DFT results

- NbNi<sub>2</sub>Al in P4/mmm, at the lattice parameters of NbPd<sub>2</sub>Al: PET-OMat-S (machine-learned potential) elastic constant C44 67.56 GPa, Poisson's ratio (Hill average) 0.249, longitudinal speed of sound in a polycrystal 4.846 km/s, transverse speed of sound in a polycrystal 2.800 km/s, elastic Debye temperature 371.7 K [experiment: unstrained NbNi2Al (Heusler, Fm-3m): Debye temperature = 300 K]
- Pb3O4 in Pbam, -0.5% biaxial strain in the (001) plane: HSE06 hybrid DFT calculated smallest direct gap 2.640 eV, hole mass (harmonic mean over directions) 0.634 m_e, energy relative to the unstrained cell 0.200 meV/atom, mean in-plane stress, positive in tension -0.369 GPa
- BaSiS<sub>3</sub> in C2/m: HSE06 hybrid DFT density 3.384 g/cm³, mean distance to the nearest neighbour 2.326 Å, lattice constant a 11.13 Å, lattice constant b 8.984 Å, lattice constant c 5.144 Å, β of the conventional cell 93.31 °
- Fe<sub>2</sub>Pd<sub>2</sub>Ni<sub>3</sub> in C2/m, biaxial ε<sub>∥</sub> = -0.8%, (001) plane: EAM (force field) volume 12 Å³/atom
- Fe<sub>2</sub>Pt<sub>2</sub>Ni<sub>3</sub> in Cmmm, -0.5% [100] uniaxial strain: PBEsol+DMFT calculated band gap 0.0 eV
- Ru5Co in P2/m, on the lattice of Fe5Co: DFT (PBEsol) (remark: doubtful: a control may not isolate what it is meant to, or may not be quite as described) density of states within about 0.2 eV of the Fermi level 1.289 states/eV per atom
- Cu<sub>2</sub>CdSiSe<sub>2</sub>Te<sub>2</sub> in Fmm2, biaxial ε<sub>∥</sub> = -2.25%, (100) plane: r2SCAN meta-GGA volume 25 Å³/atom
- MgLaNi<sub>2</sub>Al<sub>2</sub> in P-3m1: MACE-MPA-0 (machine-learned potential) (remark: without LO-TO splitting) highest zone-center phonon 301 cm-1